Calculated properties

According to ωB97X-D3(BJ), the transition state of the gas-phase abstraction Ru(CH2CHCHCH2)(PhEt) + F → Ru(cyclo[C(CHCH3)CHCHCHCHCH])(CH2CHCHCH2) + HF (doublet path; PhEt: ethylbenzene) has a length of the C-H bond being cleaved of 1.36 Å, a Mayer bond order of the breaking C–H bond of 0.50, a length of the developing fluorine–hydrogen bond of 1.19 Å and a MBO(F···H) for the bond being formed of 0.43. According to harmonic transition-state theory on r2SCAN+rVV10//rev-vdW-DF2, the reaction SiF4* → SiF3* + F* on Si/Ti-terminated C54-TiSi2(131) (axes a < b < c) (remark: the same calculation in rev-vdW-DF2 missed its lab check on barriers; DFT didn't follow the whole path) has a log₁₀ of the forward rate constant k$_f$ (s⁻¹) at 200 °C of 10.2, a log₁₀ of the forward rate constant k$_f$ (s⁻¹) at 300 °C of 10.6, a log₁₀ of the forward rate constant k$_f$ (s⁻¹) at 400 °C of 10.8, a log10 of the backward rate constant in site⁻¹ s⁻¹ at 300 °C and unit coverages of -1.6 and a log₁₀ of the surface reaction probability per collision from the gas phase at 300 °C of -0.1. At the r2SCAN+rVV10//rev-vdW-DF2 level, HCOOH* → CHOH* + O* on Ir(111) with 2.5 Me-amd per nm² (1.61 nm² cell, Me-amd: N,N'-dimethylacetamidinate) (remark: not checked against measurements) shows a reaction energy with each species adsorbed separately of 0.29 eV. According to TASK, H_i near SiO$_2$ on polar-face 4H-SiC (model 3) (2.3 Å into the 4H-SiC from interface 2, the C face, (000-1), of 4H-SiC against SiO2, bonded to 1 C at charge +1, bonded to 3 Si at charge -1) (remark: one site in one model; a metastable level in HSE06; its depth differs with its charge; the same calculation in HSE06 missed its lab check) has a thermodynamic charge-state transition energy (0/-1) measured from the valence band top of 4H-SiC of 1.11 eV. According to r²SCAN, Ca on Hf's site next to interstitial H in monoclinic HfO2 [P21/c] (net spin 1 μB at charge 0 and 0 μB at charge -1) (remark: one charge is never the lowest (negative U); from an extrapolated curve; such values missed their lab check) has a structural relaxation energy of the q = 0 state from the atomic positions of the q = -1 state of 0.77 eV and a S (q = 0, from the q = -1 geometry) of 30. According to r²SCAN, the point defect P$_\text{O}$ in wurtzite ZnO (N↑ − N↓ equivalent to 1 μB at q = +6 and 0 μB at q = +5) (remark: it has rearranged away from the named sites; the same atoms are lower as another defect; an unsure charge correction; one charge would lose its carrier to a band) has a mass-weighted structural difference ΔQ = (Σ m$_i$ ΔR_i²)^½ between charge states +6 and +5 of 9.00 amu^½ Å and a largest atom displacement on changing charge state, +6/+5 of 0.64 Å. At the HSE06 ΔSCF on r2SCAN geometries level, the point defect Os$_\text{Ti}$ in tetragonal SrTiO$_3$ (charge +4, atom: Ti with 6 O at 1.92 to 2.01 Å, 5.5 Å from the defect) (remark: such values missed their lab check, which had only other elements) shows a Ti 2p core-level shift relative to the perfect crystal of 0.13 eV. According to HSE06, interstitial H in amorphous In2O3 (in cells of 150 atoms) (average over samples, Fermi energy at the conduction band bottom, with respect to ½H$_2$) (remark: a learned potential made the glass; the activation energy is too high, to judge by measurements on In-Ga-Zn oxides) has an E$_f$ + E$_m$ (lowest formation energy, long-range migration barrier), q = +1 of -0.38 eV. According to HSE06, Fe on Hf's site in HfZrO4 [P-1] (an ordered alloy) (remark: this method missed its lab check on levels) has a zero-phonon line for hole capture in charge state -2 of 3.44 eV, a Franck–Condon relaxation energy on hole trapping by the -2 charge state of 0.92 eV, an average phonon energy for hole capture in charge state -2 of 72 meV, a lower bound on the electron–phonon coupling strength (Huang–Rhys S) for hole capture at defect charge -2 of 12.8, a classical barrier height E$_b$ for nonradiative h⁺ capture at q = -2 of 1.72 eV and a PL peak position for radiative hole capture by the -2 charge state of 2.52 eV. According to HSE06, an O monovacancy near the interface of Al$_2$O$_3$-capped, As-terminated In$_{0.5}$Ga$_{0.5}$As(001) (3.0 Å into the amorphous Al2O3 from interface 2, the lower As-terminated (001) face of In0.5Ga0.5As against Al2O3, at a site bonded to 3 Al, Fermi level at the VBM of In0.5Ga0.5As, against O2 molecules) (remark: one site in one model; includes a wider rearrangement of the stack; not checked against measurements) has a defect formation energy in charge state 0 of 6.32 eV. According to DD-r2SCAN, a vacancy of Ge next to interstitial O in zinc-blende SiGe [F-43m] (an ordered alloy, net spin 1 μB at charge -1 and 0 μB at charge -2) (remark: the same atoms are lower as another defect; such values missed their lab check) has a photoluminescence linewidth at 0 K for recombination of a valence-band hole with the defect in charge state -2 of 0.11 eV. At the r2SCAN + T-matrix level, the point defect Hf$_\text{Al}$ in zincblende AlSb (defect charge of +1) (remark: not checked against measurements; the defect's scattering is probably a little low; a charged defect's resonance can depend on the cell's size) shows a frequency of the lowest phonon-scattering resonance, sharp or broad, determined from scattering phase shifts of 1.4 THz. At the HSE06 (relaxed in HSE06) + transition-state theory with r2SCAN prefactors level, interstitial H in amorphous InGaZnO4 of low density (4.75 g/cm³) (mean over sites) (remark: a learned potential made the glass; not checked against measurements; in r2SCAN it would probably ionise first at some sites; a larger cell would probably lower r2SCAN's barrier at some sites) shows a log10 of the hop rate (s⁻¹) for the lowest-barrier jump of metal-bound H to form a hydroxyl, charge state -1, 100 °C of -1.3, a log10 of the hop rate (s⁻¹) for the lowest-barrier jump of metal-bound H to form a hydroxyl, charge state -1, 250 °C of 2.9 and a log10 of the hop rate (s⁻¹) for the lowest-barrier jump of metal-bound H to form a hydroxyl, charge state -1, 400 °C of 5.3. According to HSE06 on r2SCAN geometries, an O atom (bonded to 3 Zn; 2.31 Å from the defect) at interstitial H (charge -1; as a hydroxyl; nearest metals Zn at 2.3 Å, Zn at 2.4 Å, Zn at 2.6 Å, Zn at 2.7 Å and Ga at 3.0 Å) in Ga-Zn-O in the amorphous phase (Ga:Zn at. ratio 1:2) (remark: such values missed their lab check; a learned potential made the glass; metals trap two of the electrons, and in HSE06 such forms are almost never as stable as charge +1; includes a lasting rearrangement of the glass) has a ¹⁷O NMR quadrupolar coupling parameter C_Q of 5.08 MHz. According to ωB97M-V//r2SCAN+rVV10, the ligand transfer F* + SiHCl(CH3)2 → Cl* + SiHF(CH3)2, which hands Cl to a top Zr atom (originally bonded to 6 F) on glassy ZrF$_4$ (surface unit cell of 1.39 nm²) (remark: r2SCAN+rVV10 missed its lab check on barriers; one site of one small amorphous model) has an activation energy E$_a$, referenced to the adsorbed state of 0.78 eV, a transition state energy with respect to the separated reactants of 0.03 eV, a reverse barrier from the adsorbed products of 0.90 eV and an overall barrier including desorption (largest rise from any state to a later one) of 0.78 eV. According to r2SCAN + Landauer transport, Mo solute at the Σ5 (310)[001] STGB in bcc W (replacing W, 1.26 solute atoms per nm²) (remark: this method missed its lab check on pure metals' clean boundaries; may not be converged) has a ΔRA relative to the clean boundary of -0.010 fΩ m², a specific resistance (resistance × area) of 1.12 fΩ m², a mean electron reflection probability of 49.4 % and a conductance per area from the Landauer formula of 0.4402 ×10¹⁵ S/m². At the ωB97M-V//ωB97X-D3(BJ) level, NbI$_5$ + H$_2$O$_2$ → Nb(OOH)I$_4$ + HI (gas-phase protonolysis) (remark: this method missed its lab check on transition metals' reaction enthalpies) shows a ΔH$_{rxn}$ at 298 K of -43.7 kJ/mol, a Δ$_r$G(100 °C, 1 bar) of -38.1 kJ/mol, a Δ$_r$G(200 °C, 1 bar) of -37.3 kJ/mol, a Δ$_r$G(300 °C, 1 bar) of -36.8 kJ/mol and a Δ$_r$G(400 °C, 1 bar) of -36.6 kJ/mol. According to HSE06, tetragonal (P42/nmc) HfO$_2$ with S on 3.12% of the anion sites (Hf$_{32}$O$_{62}$S$_2$ periodic cell, no epitaxial constraint, relaxed lattice) (remark: not checked against measurements; the tetragonal cell is distorted, and is tetragonal only on average) has a minimum pseudocubic lattice parameter of 5.117 Å, a median of the three pseudocubic lattice parameters of 5.131 Å and a longest edge of the pseudocubic cell of 5.224 Å. At the RPBE//rev-vdW-DF2 level, Al(CH$_3$)I$_2$* dissociating to Al(CH$_3$)I* + I* on Al/Cu-terminated η2-CuAl(001) (b < c < a) (remark: this method puts whole depositions too far uphill) shows a reaction energy with each species adsorbed separately of 0.08 eV. At the DD-PBE0 on r2SCAN+rVV10 geometries level, SrO in the rock-salt structure with Mg occupying 4 of the 16 Sr sites in the cell (one SQS supercell relaxed to zero stress, P1 symmetry) (remark: not checked against measurements) shows a calculated band-gap energy of 5.65 eV. At the RPBE on r2SCAN geometries level, Re at an Zr site in a-Ni$_{50}$Zr$_{50}$ (averaged over the different sites) (remark: not checked against measurements; a learned potential made the glass; only 2 sites gave a value) shows a substitution energy relative to bulk Re and bulk Zr of 0.67 eV. At the r2SCAN+rVV10 level, an Ir adatom on Al(110) (remark: this method missed its lab check on barriers; the adatom is metastable, as it's lower once it enters or rearranges the surface) shows a second-lowest directional hopping barrier for surface diffusion of 2.184 eV and an exchange diffusion barrier with a surface atom of 0.500 eV. At the HSE06 level, interstitial Ge diffusion in zincblende AlAs [F$\bar{4}$3m, no. 216] (path: the lowest for long-range travel, charge +2) (remark: not checked against measurements) shows a barrier height for migration of 1.66 eV, a volume of migration, defined as +∂E$_m$/∂p of 7.6 Å³, a slope of migration energy vs. tensile biaxial strain in the (001) plane of -38 meV/%, a minimum strain derivative of the migration barrier over orientations, uniaxial stress along [110] (tensile strain positive) of -55 meV/% and a maximum strain derivative of the migration barrier over orientations, uniaxial stress along [110] (tensile strain positive) of 18 meV/%. According to DD-RSH-CAM, the point defect C$_\text{i}$ in cubic ordered Mg$_{0.25}$Zn$_{0.75}$Se [P$\bar{4}$3m, no. 215] (ordered alloy) has a nearest-neighbour distance d$_{NN}$ of C (neighbour: Se), charge +2 of 1.85 Å, a nearest-neighbour distance d$_{NN}$ of C (neighbour: Se), charge +1 of 1.92 Å, a nearest-neighbour distance d$_{NN}$ of C (neighbour: Se), charge 0 of 1.82 Å, a nearest-neighbour distance d$_{NN}$ of C (neighbour: Se), charge -1 of 1.89 Å and a nearest-neighbour distance d$_{NN}$ of C (neighbour: Zn), charge -2 of 1.95 Å. According to a mean-field microkinetic model on RPBE//rev-vdW-DF2 (worse than guessing on published processes), thermal ALD of Pt on Pt(111) from Pt(CH3)3Cp, then NH3, then H2 (doses: 10 Pa for 2 s then 100 Pa for 10 s then 100 Pa for 10 s, with 5 s purges) (remark: this model missed its lab check; the precursor already loosens a ligand as it lands; the model has no sink for the precursor's carbon, so any that stays limits growth; no growth of Pt; that may be false, as this functional puts deposition too far uphill) has a net Pt atom uptake per ALD cycle at 100 °C of 0.00 atoms/nm², a net Pt atom uptake per ALD cycle at 200 °C of 0.00 atoms/nm², a net Pt atom uptake per ALD cycle at 300 °C of 0.00 atoms/nm² and a net Pt atom uptake per ALD cycle at 400 °C of 0.00 atoms/nm². According to r²SCAN, polar orthorhombic (Pca21) ZrO2 with N on 3.12% of the anion sites and compensating vacancies on 1.56% of the O sites (clamped to the polar phase's (111) plane at +2% biaxial strain, in its own lowest orientation, Zr32O61N2 cell) (remark: not checked against measurements) has a relative energy with respect to the ferroelectric Pca2_1 film of 0.0 meV per formula unit. According to HSE06 ΔSCF on r2SCAN+rVV10 geometries, an O atom (in ClMoO2; bonded to Mo) of reacted MoO2Cl2 (split into ClMoO2 (on O and Ti) and Cl (on Ti)) on clean rutile TiO$_2$(110) (θ = 0.87 nm⁻²) (remark: its lab check passed, but had no case like this; other products may be lower) has an O 1s BE (vs. E$_{vac}$ of the adsorbate-free surface, one-point calibration to experiment) of 537.29 eV and an O 1s chemical shift referenced to the substrate's own O 1s line of 1.15 eV. At the harmonic transition-state theory on RPBE//rev-vdW-DF2 level, cyclo[CH(CH$_3$)CH$_2$CH$_2$CH$_2$CH$_2$](ads) → cyclo[C(CH$_3$)CH$_2$CH$_2$CH$_2$CH$_2$](ads) + H(ads) on Si-terminated ZrSi$_2$(021), axes ordered c < a < b (remark: the reactant is unbound in this method, so this means little) shows a log₁₀ of the forward rate constant k$_f$ (s⁻¹) at 200 °C of 0.8, a log₁₀ of the forward rate constant k$_f$ (s⁻¹) at 300 °C of 3.0 and a log₁₀ of the forward rate constant k$_f$ (s⁻¹) at 400 °C of 4.5. According to ωB97X-D3(BJ), the gas-phase oxidative addition IrCp + H2O → IrHCp(OH) has a molar reaction entropy Δ$_r$S at T = 298 K and p = 1 bar of -177.0 J/(mol K) and a zero-point energy correction to the reaction enthalpy of 9.7 kJ/mol. At the ωB97X-D3(BJ) level, gaseous MoH(BH2NC(CH3)3)((CH3)3CN)(N(CH3)2)2 (remark: a species has a lower, rearranged form) shows a permanent electric dipole moment (μ) of 2.90 D. At the r2SCAN+rVV10 level, the etch step (*NH)2(*O)SiF + H(g) → (*NH)2SiHF + *O• (H• breaking the Si-O back bond, from the Si side; NH in place of two of the site's O neighbours) on hydroxylated (101) face of α-cristobalite (SiO$_2$) bearing 4.9 Q³ silanols per nm² (1.63 nm² supercell) (remark: the saddle may be that of another motion) shows a change in zero-point energy from the adsorbed reactant to the transition state of 0.13 eV and a change in zero-point energy from the separated reactants to the transition state of 0.16 eV. According to PW6B95-D3(BJ)//ωB97X-D3(BJ), the reactant adduct in the vapor-phase protolysis step TaBr$_5$ + H$_2$O$_2$ → Ta(OOH)Br$_4$ + HBr (singlet spin state) (remark: not checked against measurements) has an enthalpy at 298 K with respect to the infinitely separated reactants of -63.7 kJ/mol.